{"formula": "MoSiSb", "sg": "No. 107", "xc": "PET-OMAD-S (machine-learned potential)", "energy of formation [eV per atom]": -0.01}
{"formula": "NiAgIn", "sg": "Imma", "xc": "PBEsol", "energy of formation [eV per atom]": 0.01}
{"formula": "RuNb₅", "sg": "No. 65", "xc": "r2SCAN+SOC", "energy of formation [eV per atom]": -0.18}
{"formula": "ordered Hf₀.₅Ti₀.₅W₂", "sg": "No. 216", "xc": "RPA@r2SCAN", "energy of formation [eV per atom]": -0.01}
{"formula": "ZrHf₂N", "sg": "No. 65", "xc": "PBEsol", "energy of formation [eV per atom]": -1.02}
{"formula": "Rh₄YCa", "sg": "No. 216", "xc": "PBEsol", "energy of formation [eV per atom]": -0.56}
{"formula": "InScK₂Cl₆", "sg": "No. 148", "xc": "LDA", "energy of formation [eV per atom]": -1.97}
{"formula": "Cd3Mg3S5Te", "sg": "P3m1", "xc": "PBEsol", "energy of formation [eV per atom]": -0.95}